r2SCAN+rVV10 run on clean Ru(0001) surface, tetrakis(dimethylamido)hafnium adsorbed on a full inhibitor layer of N,N-dimethylaniline (bound by PhNMe2 → C8H10N* + ½ H2; 1.9 per nm²), less one molecule per cell,, 1.57 nm² supercell finished: shortest distance from the molecule's N to the surface's Ru = 2.18 Å, shortest distance from the molecule's Hf to the surface's Ru = 3.01 Å, height of the precursor's Hf above the undisturbed layer's top heavy atom = -0.6 Å, net Bader charge of the adsorbed molecule = -0.02 e